First-principles data

C2H2N2S2 [Pbca] | r²SCAN+D3(BJ)-ATM | calculated Eg: 3.06 eV
C2FeLu [P4/nmm] | PBEsol+DMFT | maximum PM-phase persistent d-shell moment: 1.034 μB | max. d-shell μ_inst: 2.000 μB | m*/m_band: 2.275
Cu5Pd2 [C2/c] | SevenNet-l3i5 (machine-learned potential) | minimum optical phonon frequency ω_min at the Γ point (imaginary modes negative): 75.96 1/cm
Ga10La2Ru [I4/mmm] | DFT-r2SCAN | near-Fermi-level density of states (DOS, window half-width ≈ 0.4 eV): 0.350 states/eV per atom
CO2 [P42/mnm], starting from the P41212 structure | GAM | calculated Eg: 6.63 eV
Ca5Ga4Sn [P4/mmm] | DFT-HSE06 | enthalpy of formation: -0.44 eV per atom
CdPb3Se4 [P4/mmm], +2% equibiaxial strain in (100), other strain components zero | DFT-HSE06 | calculated min. direct gap: 0.948 eV
C26H12Se8 [P-1] | HSE06+D3(BJ) | CBM effective mass: 2.94 m_e